First-principles data

We ran RPBE//rev-vdW-DF2 on CHCHCHCCH/MoSi2(10-11) (hexagonal phase, Si termination) (remark: the same calculation in rev-vdW-DF2 missed its lab check) and found that its formation energy (against CH4(g) and H2(g)) is 6.85 eV.
We ran DFT (LDA) on wurtzite GaN with Y on 41.7% of the cation sites (stress-free, one quasi-random Ga28Y20N48 cell) (remark: the same calculation in HSE06 missed its lab check) and found that its calculated band gap (counting any defect levels) is 1.84 eV.
When the isolated neutral Ga–Kr diatomic system (collision: head-on, energy: CM frame, electronic state: lowest found) is calculated with scalar-relativistic LDA (remark: not checked against measurements), the distance of closest approach (at 1 eV) is 2.231 Å, the distance of closest approach (at 3 eV) is 1.965 Å, the distance of closest approach (at 10 eV) is 1.647 Å, the distance of closest approach (at 30 eV) is 1.360 Å, the distance of closest approach (at 100 eV) is 1.057 Å and the distance of closest approach (at 300 eV) is 0.816 Å.
We ran PBEsol ΔSCF on r2SCAN+rVV10 geometries on a Br atom (in Br2Si; bonded to Si) of reacted SiBr4 (split into Br2Si (on O and Ru) and 2 × Br (on Ru)) on Ru(0001), with a quarter layer of O in hcp hollows (2×2) (coverage 0.99 per nm²) (remark: not checked against measurements; other products may be lower) and found that its core-level Br 3d5/2 binding-energy shift (relative to Br bonded to Si in gaseous SiBr4, after adding the adsorbate-free surface's work function) is -2.39 eV.
When decomposition of adsorbed CCC to adsorbed C2 and adsorbed atomic carbon on Al/Rh-terminated RhAl(110) is calculated with harmonic transition-state theory on rev-vdW-DF2 (remark: this method missed its lab check on barriers), the log10 of the forward rate constant in s⁻¹ (200 °C) is -1.7, the log10 of the forward rate constant in s⁻¹ (300 °C) is 1.0, the log10 of the forward rate constant in s⁻¹ (400 °C) is 2.8 and the log10 of the backward rate constant in s⁻¹ (300 °C, per site at unit coverages) is 1.5.
We ran DFT (LDA) on a 5-layer stack of BN in Ab Ca Bc Ab Ba stacking (sites lettered from the bottom, anions in capitals) (remark: not checked against measurements) and found that its mean electrostatic potential at layer 2's atoms minus layer 1's (from the bottom) is -131.8 mV, its mean electrostatic potential at layer 3's atoms minus layer 2's (from the bottom) is -147.7 mV, its mean electrostatic potential at layer 4's atoms minus layer 3's (from the bottom) is -145.2 mV and its mean electrostatic potential at layer 5's atoms minus layer 4's (from the bottom) is -19.6 mV.
When the polar dissociation of an isolated AuCl(PF3) molecule to AuCl⁻ and PF3⁺ by electron impact is calculated with r2SCAN-D4//ωB97X-D3(BJ) (remark: not checked against measurements), the thermochemical threshold energy at 0 K is 11.40 eV.
We ran PBEsol ΔSCF on r2SCAN+rVV10 geometries on a surface Ti atom (bonded to 5 N, and to Cl of the adsorbate; 0.1 Å above the adsorbate-free surface's top heavy atom) beside adsorbed atomic Cl on clean TiN(100) surface (coverage 0.86 × 10¹⁴ cm⁻²) (remark: its lab check passed, but had no case like this) and found that its core-level Ti 2p3/2 binding-energy shift (relative to the substrate's own line) is 0.43 eV.
When a Cl atom (in ClSi; bonded to Si) of reacted Si2Cl6 (split into ClSi (on W), Cl2Si (on W) and 3 × Cl (on W)) on bare W(110) surface (coverage 0.88 × 10¹⁴ cm⁻²) is calculated with PBEsol ΔSCF on r2SCAN+rVV10 geometries (remark: not checked against measurements; other products may be lower), the core-level Cl 2p3/2 binding-energy shift (relative to Cl bonded to Si in gaseous Si2Cl6, after adding the adsorbate-free surface's work function) is -2.46 eV.
We ran DFT-r2SCAN on interstitial O neighboring Si incorporated on the In sublattice in c-In2O3 (charge state -1, at the In site coordinated by 6 O at 2.13–2.23 Å) (remark: such values missed their lab check) and found that its initial-state O 1s binding-energy shift from the perfect crystal (one atom 3.2 Å from the defect's centre) is -0.65 eV, its initial-state O 1s binding-energy shift from the perfect crystal (one atom 3.5 Å from the defect's centre, the lower in value of 2 sorts there) is -1.17 eV, its initial-state O 1s binding-energy shift from the perfect crystal (one atom 3.5 Å from the defect's centre, the higher in value of 2 sorts there) is -0.14 eV, its initial-state O 1s binding-energy shift from the perfect crystal (one atom 3.8 Å from the defect's centre) is -1.19 eV and its initial-state O 1s binding-energy shift from the perfect crystal (one atom 4.0 Å from the defect's centre) is -1.18 eV.
When the gas-phase dissociative ionization e⁻ + GeMeF3 → GeF3 + CH3⁺ + 2 e⁻ is calculated with CCSD(T)//ωB97X-D3(BJ) (remark: not checked against measurements), the thermochemical threshold energy at 0 K is 13.58 eV.
We ran LAK on r2SCAN geometries on a Zn atom (with a share of the trapped electrons; neighbours O at 2.04, 2.07 and 2.11 Å; nearest metal Zn at 2.67 Å; 1.57 Å from the defect) at an O vacancy holding one H (charge -1; as H on metal; the missing O was bonded to 1 Ga and 2 Zn; nearest metals Zn at 1.6 Å, Zn at 1.7 Å, Zn at 2.1 Å, Zn at 2.2 Å and Zn at 3.3 Å) in amorphous 1:1:4 indium-gallium-zinc oxide (remark: such values missed their lab check; a learned potential made the glass; it may ionize in a larger cell; metals trap two of the electrons, and in HSE06 such forms are almost never as stable as charge +1; includes a lasting rearrangement of the glass) and found that its quadrupole coupling C_Q of ⁶⁷Zn is -12.7 MHz and its field-gradient asymmetry η is 0.75.
When (cyclopentadienyl)tris(dimethylamido)hafnium adsorbed on a full inhibitor layer of HCOOH (bound by HCOOH + OH* → CHO2* + H2O; 4.1 per nm²) on a-SiO2 with an OH site density of 4.1 sites/nm² (1.45 nm² periodic slab model) is calculated with r2SCAN+rVV10 (remark: one patch of a glass that a learned potential made; the slab has a lower form), the shortest distance from the molecule's Hf to an inhibitor's O is 3.73 Å, the height of the precursor's Hf above the undisturbed layer's top heavy atom is 2.2 Å and the net Bader charge of the adsorbed molecule is 0.03 e.
When the reaction O-[C3H9Si]* + HfCl4 → O-HfCl3* + [C3H9Si]Cl at a full inhibitor layer of (dimethylamino)trimethylsilane (bound by SiMe3(NMe2) + H* → SiC3H9* + C2H7N; 2.5 per nm²) on amorphous Si2N2O substrate exposing 1.7 NH2, 3.4 OH and 3.4 NH sites per square nanometer (1.18 nm² supercell, gas pressure 10 Pa) is calculated with transition-state theory on ωB97M-V//r2SCAN+rVV10 (remark: not checked against measurements; its edge-sharing tetrahedra may be unusually reactive; one patch of a glass that a learned potential made; the slab has a lower form; with estimated vibrations), the Arrhenius activation energy of the reaction from the adsorbed state (250 °C) is 1.96 eV, the log10 of the rate constant of the reaction from the adsorbed state in s⁻¹ (250 °C) is -5.8, the log10 of the reverse rate constant in s⁻¹ (250 °C) is 3.0 and the log10 of the reaction probability per collision (250 °C) is -17.1.
When gaseous ReS (name: rhenium monosulfide) is calculated with ωB97M-V//ωB97X-D3(BJ) (remark: a ground state's spin is unsure), the ground-state spin multiplicity is 6.
We ran PBE0-D3(BJ)//ωB97X-D3(BJ) on the gas-phase dissociative electron attachment e⁻ + CF3OCF=CF2 → CF3O + C2F3⁻ (parent molecule: perfluoro(methyl vinyl ether)) (remark: not checked against measurements) and found that its thermochemical threshold energy at 0 K is 2.50 eV.
We ran HSE06 on r2SCAN geometries on a metal with a share of the trapped electrons at an O vacancy (charge 0) in amorphous 5:1:3 indium-gallium-zinc oxide (remark: such values missed their lab check, which had only other elements; a learned potential made the glass; some sites may ionize in a larger cell; some sites aren't minima in HSE06) and found that its size of the quadrupole coupling C_Q of ¹¹⁵In (mean over 16 sites where that is In) is 226 MHz, its size of the quadrupole coupling C_Q of ¹¹⁵In (lowest of 16 sites where that is In) is 92 MHz, its size of the quadrupole coupling C_Q of ¹¹⁵In (highest of 16 sites where that is In) is 403 MHz, its scatter (1σ) of the size of the quadrupole coupling C_Q of ¹¹⁵In (over 16 sites where that is In) is 86 MHz, its size of the quadrupole coupling C_Q of ¹¹⁵In (mean over the 4 sites where it's bonded to 3 O) is 279 MHz and its size of the quadrupole coupling C_Q of ¹¹⁵In (mean over the 6 sites where it's bonded to 4 O) is 230 MHz.
We ran transition-state theory on optB88-vdW//r2SCAN+rVV10 on H2 adsorbed on AlN(0001), with NH2 on three in four of the top Al atoms and NH3 on the rest, carrying the product of Ru(tmm)(CO)3 → Ru(tmm)(CO)2* + CO (1.00 nm² supercell, gas pressure 10 Pa) (remark: not checked against measurements; the polar slab has an unscreened field; the precursor's own reaction is doubtful) and found that its log10 of the equilibrium fractional coverage by the intact molecule, ignoring reactions (250 °C) is -6.8.
When cubic Laves phase HfMo2 is calculated with LAK (remark: not checked against measurements), the Fermi surface area summed over both spins is 24.7 Å⁻², the mean Fermi velocity is 6.68 ×10⁵ m/s and the density of states at the Fermi level is 0.456 states/(eV atom).
We ran r2SCAN+rVV10 on (001)-oriented polar orthorhombic Hf0.5Zr0.5O2 (space group Pca2_1) between short-circuited (110)-oriented molybdenum electrodes (8 cation planes thick, ordered alloy, bcc Mo strained to fit the film, abrupt single-domain model, polarization counted from cubic fluorite, with 1/6 O removed for each outermost cation at its top interface, polarized away from the top interface, at the interface that the polarization points away from) (remark: not checked against measurements) and found that its areal density of contacts from the film's Zr to the electrode's Mo is 12.6 per nm², its shortest length of contacts from the film's Zr to the electrode's Mo is 2.98 Å and its mean length of contacts from the film's Zr to the electrode's Mo is 3.35 Å.
When butanal adsorbed on hydroxylated monoclinic ZrO2(-111), with 4.5 bridging OH per nm² (coverage 0.75 per nm², intact) is calculated with HSE06-D3//r2SCAN+rVV10 (remark: not checked against measurements; a bond of the surface opens), the adsorption energy (negative if bound) is -1.50 eV.
When the reaction Ge-O + H2 → Ge-H + H-O of one molecule with one Ge-O bond in vitreous GeO2 (for one representative 1.75 Å Ge–O bond, attacked Ge coordinated by 4 O, leaving O by 2 Ge, Ge–O–Ge angle 132°) is calculated with PBE0-D3(BJ) on r2SCAN+rVV10 geometries (remark: a learned potential made the glass), the calculated gap of the cell at Γ (before the molecule comes) is 5.89 eV and the calculated gap of the cell at Γ (with the molecule beside it, before it reacts) is 5.89 eV.
We ran r2SCAN+rVV10 on the etch step *Al + *OH + HBr(g) → *Al-Br + H2O(g) (HBr turning OH into H2O) on amorphous Al2O3 with a surface OH concentration of 7.2 × 10¹⁴ cm⁻² (in-plane supercell area: 1.11 nm2) (remark: not checked against measurements; a higher saddle may lie on the way; a lower path may exist; one patch of a glass that a learned potential made; other bonds change too; the saddle covers only a later part of the step; the saddle covers only part of the step; the surface is metastable, as it has a lower form) and found that its reverse barrier (from the adsorbed products) is 0.13 eV.
When antimony substituting for germanium in a free-standing black-phosphorus-like puckered GeS monolayer is calculated with DFT-HSE06 (remark: the defect holds the carrier little better than the perfect sheet does; an unsure charge correction; such values missed their lab check), the transition level above valence band (-1/-2) is 3.19 eV, the transition level below conduction band (-1/-2) is -0.73 eV and the transition level relative to the vacuum level (-1/-2) is -2.41 eV.